DFT results

1. F adatom on Ir(211): RPBE//rev-vdW-DF2 (remark: the same calculation in rev-vdW-DF2 missed its lab check) surface binding energy of the adsorbate, E_b (negative if bound) -3.79 eV, formation energy relative to HF(g) and H2(g) -0.10 eV
2. bare Rh(111) surface, Ta atom (bonded to 5 N, and to 2 Rh of the surface) of intact adsorbed Ta(NMe2)5, coverage 1.01 per nm²: r²SCAN ΔSCF on r²SCAN+rVV10 geometries (remark: not checked against measurements; at best metastable, as a reacted form is lower; less sure for a transition metal in a compound) core-level Ta 4f7/2 binding-energy shift (relative to Ta bonded to 5 N in gaseous Ta(NMe2)5, after adding the adsorbate-free surface's work function) 0.20 eV, initial-state part of the Ta 4f7/2 shift (relative to Ta bonded to 5 N in gaseous Ta(NMe2)5, after adding the adsorbate-free surface's work function) 2.56 eV, final-state (screening) part of the Ta 4f7/2 shift (relative to Ta bonded to 5 N in gaseous Ta(NMe2)5, after adding the adsorbate-free surface's work function) -2.36 eV